Computed values

Crystal, Symmetry, Case, Theory, Remark, Result, measured
ZnAl5S8, "F-43m, #216", "Cl_S (next to 3 Al and 1 Zn), sublattice concentration 1/32", WC, doubtful: it includes the strain energy of another functional's geometry, substitution energy E_sub 0.49 eV, -
InGaAl2P4, "R3m, #160", "V_Al^× (site 2 of 2), 32-atom supercell", DFT (PBEsol), -, computed energy gap between occupied and unoccupied states 0.000 eV, -
Ge2Si5C, I-4, -, DFT (PBEsol), -, elastic stiffness coefficient c44 89.41 GPa; Poisson's ratio (Voigt–Reuss–Hill average) 0.224; calculated Vickers hardness (empirical relation) 10.92 GPa; isotropic aggregate VP 7.595 km/s; vt (polycrystal) 4.531 km/s; θD from elastic constants 574.7 K, -
Mn2TiSe4, "Cm, #8", "(010) facet, slab thickness = 5.2 Å", PET-OMat-S (machine-learned potential), -, surface energy 0.43 J/m2, -
ScZrFeSi2, "C2/m, #12", -, hybrid DFT (HSE06), -, computed E_gap 0.00 eV, -
Sc2CoSiGe, "C2/m, #12", -, vdW-DF3-opt2, -, V/N 16.2 Å^3/atom, -
In2Al2NAs3, "Amm2, #38", "Al_As^× (site 1 of 2), 32-atom supercell", DFT (r2SCAN), -, average outward displacement of the defect's nearest neighbors -0.129 Å; greatest distance moved by any host atom 0.823 Å, -
KAgRuF6, P312, "neutral He interstitial, 27-atom cell", r²SCAN+rVV10, "doubtful: the cells may differ in a second way, such as a distortion that only some of them made, so their differences needn't come from the stated change", maximum site-projected spin moment 1.320 μB, -
La4Ni3Sb8, "P-4m2, #115", "V_La^× (13-fold site), 30-atom supercell", MVS, -, "near-Fermi-level density of states (DOS, window half-width ≈ 0.4 eV) 0.555 states/eV per atom", -
Rb3WO3F3, "R3, #146", -, hybrid DFT (HSE06), -, length of lattice vector a 6.507 Å; cell length c 15.95 Å, -
Rb4CdP2, "R-3m, #166", "Si_P, sublattice concentration 1/8", hybrid DFT (HSE06), doubtful, computed widest gap in the density of states around EF 0.776 eV; computed energy gap between occupied and unoccupied states 0.776 eV, -
La4Pt, "I4/m, #87", "La_i^×, 25-atom supercell", DFT (r2SCAN), -, greatest distance moved by any host atom 2.412 Å, -
Mg2GeO4, R-3, -, rigid-ion Morse (force field), -, elastic stiffness coefficient c44 24.33 GPa; frequency of the highest optical mode at Γ in the computed cell 879.7 1/cm; Poisson's ratio (Voigt–Reuss–Hill average) 0.380; isotropic aggregate VP 6.608 km/s; vt (polycrystal) 2.904 km/s; θD from elastic constants 409.2 K, "Mg2GeO4 (olivine structure, Pnma): longitudinal speed of sound = 7.31 km/s (polycrystal, bulk density 4.038 g/cm3), transverse speed of sound = 4.22 km/s (polycrystal, bulk density 3.97 g/cm3)"
Hf3VN4, R-3m, "W substituting for Hf (site 1 of 3), 5.56% W", HISS, doubtful: the cell isn't fully relaxed, "near-Fermi-level density of states (DOS, window half-width ≈ 0.4 eV) 0.185 states/eV per atom", -
Ta5VMo4, "P4/mmm, #123", "(110) facet, slab thickness = 4.5 Å", WC, doubtful: it includes the strain energy of another functional's geometry, surface energy 3.02 J/m2, -
orthorhombic perovskite CaVO3, -, "(100) facet, slab thickness = 10.6 Å", r²SCAN+D3(BJ), -, "near-Fermi-level density of states (DOS, window half-width ≈ 0.4 eV) 0.199 states/eV per atom; degree of spin polarisation around EF 95.45 %; maximum site-projected spin moment 1.244 μB", -
CrSi, "P4/nmm, #129", "V_Si^×, 32-atom supercell", DFT (r2SCAN), -, average outward displacement of the defect's nearest neighbors -0.025 Å; greatest distance moved by any host atom 0.181 Å, -
Cd2HgSe2Te, "P3m1, #156", "(11-20) facet, slab thickness = 6.6 Å", hybrid DFT (HSE06), -, computed E_gap 1.99 eV, -
V2Si2O7, "C2/m, #12", "Ga_Si, sublattice concentration 1/6", r²SCAN+D3(BJ), doubtful: it includes the strain energy of another functional's geometry, substitution energy E_sub 2.76 eV, -
Al3BP3As, Pmm2, "(100) surface, 9.2 Å film", DFT (r2SCAN), -, IP 5.37 eV, -
Sc5SnTe5, C2/m, "(100) surface, 6.1 Å film", DFT (r2SCAN), -, surface energy 1.08 J/m2, -
Fe6Ga2B, "P-62m, #189", -, DFT (PBEsol), -, computed E_gap 0.00 eV, -
AuBi2F12, "P-1, #2", "ultrathin sheet, 1L nanosheet", rVV10, -, energy of cleavage 0.39 J/m2, -
RuCo2Al, "Fm-3m, #225", -, DFT (r2SCAN), without LO-TO splitting, ω_max(Γ) 325 1/cm, -
LaRhGa, "P4/nmm, #129", "Zn_Ga, sublattice concentration 1/8", hybrid DFT (HSE06), -, "near-Fermi-level density of states (DOS, window half-width ≈ 0.4 eV) 0.572 states/eV per atom", -
Ba2HgSbBi, "Cmc2_1, #36", "(100) facet, slab thickness = 7.4 Å", hybrid DFT (HSE06), -, electron affinity 2.69 eV, -
Mo2MnCr2Fe, C2/m, -, DFT (r2SCAN), -, "near-Fermi-level density of states (DOS, window half-width ≈ 0.4 eV) 1.198 states/eV per atom", -
Bi3Sb3S4Te5, P1, "Si substituting for Bi (next to 3 S and 3 Te), 1 in 6", rVV10, -, length of lattice vector a 4.314 Å; unit cell dimension b 10.30 Å; cell length c 11.18 Å; average nearest-neighbor distance at the 6-coordinate dopant site 2.804 Å; relative change in volume per atom 1.440 %, -
CdZnS2, -, "(110) film, about 10 Å thick ({21-30} on the underlying hexagonal axes), with Te for the outermost S", HISS, -, computed E_gap 2.56 eV, -
RhCoZnAl, F-43m, "(110) surface, 6.2 Å film", hybrid DFT (HSE06), -, magnetization M 0.41 μB/atom, -
Mn6FeCo5, "Immm, #71", "(001) facet, slab thickness = 17.8 Å", PET-OMat-S (machine-learned potential), -, surface energy 2.38 J/m2, -
LaFeAl2O6, "R3, #146", "F_O (site 1 of 2), dopant: F, 16.7%", hybrid DFT (HSE06), not the ground state, computed energy gap between occupied and unoccupied states 3.578 eV; net μ_spin per cell 4 μB; maximum site-projected spin moment 3.531 μB, -